DFT results

When the metal atom (of those within 4 Å) whose 1s level changes most at an O vacancy (charge +2) in a-InGaZnO4 cooled at a rate of 3 × 10¹² K/s is calculated with LAK on r2SCAN geometries (remark: such values missed their lab check, which had only other elements; a learned potential made the glass; some sites include a lasting rearrangement of the glass), the size of the quadrupole coupling C_Q of ¹¹⁵In (mean over 11 sites where that is In) is 257 MHz, the size of the quadrupole coupling C_Q of ¹¹⁵In (lowest of 11 sites where that is In) is 92 MHz, the size of the quadrupole coupling C_Q of ¹¹⁵In (highest of 11 sites where that is In) is 469 MHz, the scatter (1σ) of the size of the quadrupole coupling C_Q of ¹¹⁵In (over 11 sites where that is In) is 110 MHz, the size of the quadrupole coupling C_Q of ¹¹⁵In (mean over the 3 sites where it's bonded to 4 O) is 249 MHz and the size of the quadrupole coupling C_Q of ¹¹⁵In (mean over the 6 sites where it's bonded to 5 O) is 257 MHz.